At the transition-state theory on rev-vdW-DF2//r2SCAN+rVV10 level, MoO2Cl2 adsorbed on a full inhibitor layer of 1,2,4-triazole (bound by triazole + OH* → C2H2N3* + H2O; 3.4 per nm²) on a-SiO₂ with an OH site density of 4.1 sites/nm² (A = 1.45 nm² per cell) (remark: not checked against measurements; one patch of a glass that a learned potential made; the slab has a lower form; with estimated vibrations) shows a Arrhenius activation energy of molecular desorption (400 °C) of 0.81 eV, a log10 of the rate constant of molecular desorption in s⁻¹ (250 °C) of 9.4, a log10 of the rate constant of molecular desorption in s⁻¹ (400 °C) of 11.2 and a log10 of the rate constant of molecular desorption in s⁻¹ (550 °C) of 12.3.
According to transition-state theory on optB88-vdW//r2SCAN+rVV10, MoCl5 adsorbed on a full inhibitor layer of butylphosphonic acid (bound by BuPO3H2 → PC4H10O3* + ½ H2; 5.4 per nm²) on Cu (111), bare (A = 1.48 nm² per cell) (remark: not checked against measurements; the adsorbed precursor is ionized, so this holds only at about one per cell; with estimated vibrations) has a Arrhenius activation energy of molecular desorption (400 °C) of 0.83 eV, a log10 of the rate constant of molecular desorption in s⁻¹ (250 °C) of 8.9, a log10 of the rate constant of molecular desorption in s⁻¹ (400 °C) of 10.7 and a log10 of the rate constant of molecular desorption in s⁻¹ (550 °C) of 11.8.